{"formula": "InAl₃N₃Sb", "sg": "No. 6", "xc": "rMS-RPBEl", "DOS near EF (about ±0.2 eV) [states/eV per atom]": 0.159}
{"formula": "Ge₃S₂Se₂Te₂", "sg": "No. 156", "xc": "r2SCAN+rVV10", "DOS near EF (about ±0.2 eV) [states/eV per atom]": 0.506}
{"formula": "LaCu₂Ga", "sg": "No. 166", "xc": "r²SCAN", "DOS near EF (about ±0.2 eV) [states/eV per atom]": 0.693, "mean magnitude of the group velocity on the Fermi surface [10⁵ m/s]": 4.200}
{"formula": "TiPd₃Au₂", "sg": "No. 65", "xc": "BEEF-vdW", "DOS near EF (about ±0.2 eV) [states/eV per atom]": 0.487}
{"formula": "Sr2CaCu", "sg": "P4mm", "case": "on the lattice of Sr2CaAu", "xc": "PBEsol+D3(BJ)", "remark": "doubtful", "DOS near EF (about ±0.2 eV) [states/eV per atom]": 1.004, "mean magnitude of the group velocity on the Fermi surface [10⁵ m/s]": 2.957}
{"formula": "CoGe₂Al₆", "sg": "No. 189", "xc": "r²SCAN", "DOS near EF (about ±0.2 eV) [states/eV per atom]": 0.183}
{"formula": "Ta₃Co", "sg": "No. 123", "xc": "SOGGA", "DOS near EF (about ±0.2 eV) [states/eV per atom]": 0.893, "mean magnitude of the group velocity on the Fermi surface [10⁵ m/s]": 3.930}
{"formula": "YCuP", "sg": "No. 189", "case": "at the lattice parameters of YRuP", "xc": "vdW-DF-cx", "DOS near EF (about ±0.2 eV) [states/eV per atom]": 0.825}
{"formula": "Na₂CrSnI₆", "sg": "No. 146", "xc": "r²SCAN", "DOS near EF (about ±0.2 eV) [states/eV per atom]": 0.377, "spin polarization P close to the Fermi level [%]": 100, "highest spin magnetic moment among all atomic sites [Bohr magnetons]": 3.922}
{"formula": "Mg₂GaGe", "sg": "No. 38", "xc": "GGA-PBEsol", "DOS near EF (about ±0.2 eV) [states/eV per atom]": 0.225, "mean magnitude of the group velocity on the Fermi surface [10⁵ m/s]": 8.101, "G_VRH [GPa]": 24.58, "modulus of elasticity (Hill average) [GPa]": 64.26, "Drude plasma energy ħω_p averaged over directions [eV]": 4.785, "ρ × λ (directional average) [10⁻¹⁶ Ω m²]": 20.31}
{"formula": "BaAg2Si2", "sg": "I4/mmm", "case": "-1% biaxial strain in the (110) plane", "xc": "LDA (VWN)", "DOS near EF (about ±0.2 eV) [states/eV per atom]": 0.375}
{"formula": "τ-MnAl", "case": "ε_[100] = +1%, uniaxial", "xc": "r2SCAN+SOC", "DOS near EF (about ±0.2 eV) [states/eV per atom]": 0.520, "highest spin magnetic moment among all atomic sites [Bohr magnetons]": 2.830, "highest atom-resolved orbital moment mL in absolute value [Bohr magnetons]": 0.013, "observed": "unstrained MnAl (τ, P4/mmm): ordered moment 1.94 μB (for Mn)"}
{"formula": "PdSiTe", "sg": "No. 216", "xc": "HSE", "DOS near EF (about ±0.2 eV) [states/eV per atom]": 0.111, "G_VRH [GPa]": 10.98, "modulus of elasticity (Hill average) [GPa]": 31.73, "elastic constant C11 [GPa]": 129.7, "elastic constant C12 [GPa]": 79.09, "elastic constant C44 [GPa]": 5.79}
{"formula": "YZr₂", "sg": "No. 166", "xc": "optPBE-vdW", "DOS near EF (about ±0.2 eV) [states/eV per atom]": 1.424, "mean magnitude of the group velocity on the Fermi surface [10⁵ m/s]": 2.581}
{"formula": "CaCuAl4Ge2", "sg": "R-3m", "xc": "optB88-vdW", "DOS near EF (about ±0.2 eV) [states/eV per atom]": 0.210}
{"formula": "Ta₂WTiC₄", "sg": "No. 65", "xc": "OFR2", "DOS near EF (about ±0.2 eV) [states/eV per atom]": 0.311}